Ir(EtCp)(cod) adsorbed on Ir(211) precovered with 7.7 O per nm², 1.82 nm² cell, cod: 1,5-cyclooctadiene by rev-vdW-DF2 (remark: this method missed its lab check on clean surfaces) -> adsorption energy E_ads (negative = bound) -2.33 eV